Computed values

* H2 Mn1 O7 P2 (#15), arsenic atom occupying a phosphorus lattice site, 1/8 substitution: r²SCAN (remark: doubtful) ΔE_sub 3.95 eV
* Cu1 K1 S1 (#194), barium atom occupying a potassium lattice site, 1/8 substitution: PET-OMat-S (machine-learned potential) ΔE_sub -0.22 eV